Calculated properties

Calculations on the (110) surface of InAu2Sb [P4/mmm] (5.6 Å film) with rev-vdW-DF2 (remark: doubtful) yield a density of states within about 0.2 eV of the Fermi level of 0.441 states/eV per atom.